Computed values

K2MoO4 [C2/m] | G0W0 with the Bethe-Salpeter equation (from r2SCAN) | lowest direct exciton energy (G0W0+BSE) 4.63 eV | calculated exciton binding energy included in the optical gap 3.00 eV
rhombohedral Rb$_{2}$TiTeO$_{6}$ [R3, #146] | G0W0 with the Bethe-Salpeter equation (from r2SCAN) | lowest direct exciton energy (G0W0+BSE) 3.59 eV
HfO2 [Pca21] | G0W0 with the Bethe-Salpeter equation (from r2SCAN) | lowest direct exciton energy (G0W0+BSE) 6.08 eV | calculated exciton binding energy included in the optical gap 0.71 eV
Mg3TeO6 [R3] | G0W0 with the Bethe-Salpeter equation (from r2SCAN) | lowest direct exciton energy (G0W0+BSE) 5.51 eV | calculated exciton binding energy included in the optical gap 0.95 eV
rhombohedral tetraaluminium tricarbide [R-3m, #166] | G0W0 with the Wannier-Mott model (from r2SCAN) (remark: with the binding by the Wannier-Mott model) | lowest direct exciton energy (G0W0+BSE) 3.06 eV
monoclinic Ca$_{2}$Ge$_{3}$O$_{8}$ [C2/m, #12] | G0W0 with the Bethe-Salpeter equation (from r2SCAN) | lowest direct exciton energy (G0W0+BSE) 5.72 eV | calculated exciton binding energy included in the optical gap 0.47 eV
orthorhombic KGe$_{3}$AsP$_{2}$ [Pmc2$_{1}$, #26] | G0W0 with the Wannier-Mott model (from r2SCAN) (remark: with the binding by the Wannier-Mott model) | lowest direct exciton energy (G0W0+BSE) 2.10 eV